Calculated properties

r2SCAN predicts that ScZrGe2 in Amm2 has a mean atomic volume of 19 Å3/atom.
PBE gives SrMgCu in Pnma a net magnetic moment μ of 0.0 μ_B/atom.
r2SCAN+rVV10 predicts that Bi2CaS3Br2 in #166 has an E_form of -1.1 eV atom⁻¹.
DD-r2SCANH with spin-orbit coupling gives TiMgLu2O6 in #14 a theoretical band-gap energy of 5.8 eV.
r2SCAN gives CdAg2GeSeS3 in #31 an E_form of -0.4 eV atom⁻¹.
r2SCAN+D4 gives δ-Sb2Te a net magnetic moment μ of 0.0 μ_B/atom.
r2SCAN+rVV10 gives Ta2CaRb2O7 in #139 a mean atomic volume of 15 Å3/atom.
r2SCAN+U predicts that LiVO2 in C2/m has an E_form of -2.5 eV atom⁻¹.